Simulation summary

With SG4, we obtain for tetragonal Cu5 Pt1 [P4/mmm] a density of states N(E) averaged over approximately E$_{F}$ ± 0.2 eV of 0.359 states/eV per atom.
Calculations on PtTe2 [I4/mmm] with rev-vdW-DF2 yield a density of states N(E) averaged over approximately E$_{F}$ ± 0.2 eV of 0.648 states/eV per atom.
With LDA, we obtain for rock-salt tantalum carbide (biaxial ε$_{∥}$ = -1.5%, (110) plane) a density of states N(E) averaged over approximately E$_{F}$ ± 0.2 eV of 0.301 states/eV per atom, an average v$_{F}$ of 9.708 10⁵ m/s, an elastic strain energy of 11.15 meV per atom and a mean biaxial stress (tension positive) of -11.26 GPa.
Calculations on rhombohedral C2 Hf1 Nb1 W1 [R3m] with LDA yield a density of states N(E) averaged over approximately E$_{F}$ ± 0.2 eV of 0.300 states/eV per atom.
Calculations on hexagonal Cu1 Sc1 Si1 [P6$_{3}$/mmc] (biaxial ε$_{∥}$ = +0.8%, (0001) plane) with r2SCAN-L yield a density of states N(E) averaged over approximately E$_{F}$ ± 0.2 eV of 0.401 states/eV per atom, an elastic strain energy of 1.224 meV per atom and a mean biaxial stress (tension positive) of 1.878 GPa.
With r2SCAN-L, we obtain for tetragonal Ir1 Pt1 Si1 [P4/nmm] a density of states N(E) averaged over approximately E$_{F}$ ± 0.2 eV of 0.447 states/eV per atom.
With HSE06, we obtain for trigonal Bi1 O6 Pb1 Pt1 [P312] a density of states N(E) averaged over approximately E$_{F}$ ± 0.2 eV of 0.277 states/eV per atom.
Calculations on rhombohedral Sb [R-3m] (+1.12% shear strain between [1-100] and [0001]) with r2SCAN+D3(BJ) yield a density of states N(E) averaged over approximately E$_{F}$ ± 0.2 eV of 0.053 states/eV per atom.
Calculations on orthorhombic Ca2 Cu1 Si1 [Amm2] with r2SCAN yield a density of states N(E) averaged over approximately E$_{F}$ ± 0.2 eV of 0.482 states/eV per atom, an average v$_{F}$ of 4.095 10⁵ m/s, an unscreened plasma energy averaged over polarisation directions of 3.228 eV and a direction-averaged resistivity scaling figure of merit (ρ$_{0λ}$) of 23.03 10⁻¹⁶ Ω m².
With LDA (VWN), we obtain for trigonal Mo3 S2 Se4 [P$\bar{3}$m1] a density of states N(E) averaged over approximately E$_{F}$ ± 0.2 eV of 0.447 states/eV per atom.
Calculations on trigonal As2 Ni2 Ta1 [P$\bar{3}$m1] with vdW-DF3-opt2 yield a density of states N(E) averaged over approximately E$_{F}$ ± 0.2 eV of 0.453 states/eV per atom.
With AM05+SOC, we obtain for B2 AuMg [Pm-3m] (+2.25% biaxial strain in the (001) plane) a density of states N(E) averaged over approximately E$_{F}$ ± 0.2 eV of 0.287 states/eV per atom, an average v$_{F}$ of 12.87 10⁵ m/s, an elastic strain energy of 1.935 meV per atom and a mean biaxial stress (tension positive) of 1.448 GPa.
With PBEsol, we obtain for orthorhombic ordered Ta$_{0.5}$Nb$_{0.5}$N [Pmma] a density of states N(E) averaged over approximately E$_{F}$ ± 0.2 eV of 0.188 states/eV per atom, a Hill-averaged shear modulus G$_{H}$ of 220.3 GPa, an E$_{Hill}$ of 547.1 GPa, a ν (Hill average) of 0.242, a v$_{L}$ (polycrystal) of 7.339 km/s and a polycrystalline shear wave velocity of 4.283 km/s.
With r2SCAN, we obtain for tetragonal Au1 Ba1 Ge2 In1 [I4mm] (cell parameters taken from BaAuAlGe$_{2}$) a density of states N(E) averaged over approximately E$_{F}$ ± 0.2 eV of 0.323 states/eV per atom, an unscreened plasma energy averaged over polarisation directions of 5.526 eV, a Drude plasma frequency for light polarized in the basal plane of 6.090 eV, a ħω_p,c of 4.176 eV, a direction-averaged resistivity scaling figure of merit (ρ$_{0λ}$) of 16.16 10⁻¹⁶ Ω m² and an in-plane ρ$_{0}$ × λ (⊥ c) of 13.66 10⁻¹⁶ Ω m².
Calculations on cubic Ga1 Hf1 Ir1 Ru1 [F$\bar{4}$3m] with PBEsol yield a density of states N(E) averaged over approximately E$_{F}$ ± 0.2 eV of 0.088 states/eV per atom, a Hill-averaged shear modulus G$_{H}$ of 110.8 GPa, an E$_{Hill}$ of 287.3 GPa, an elastic constant C$_{11}$ of 373.0 GPa, an elastic constant C$_{12}$ of 166.8 GPa and an elastic constant C$_{44}$ of 116.2 GPa.
Calculations on cubic Cu1 Pt1 Sn1 Zr1 [F$\bar{4}$3m] with rMS-RPBEl yield a density of states N(E) averaged over approximately E$_{F}$ ± 0.2 eV of 0.386 states/eV per atom and an average v$_{F}$ of 5.898 10⁵ m/s.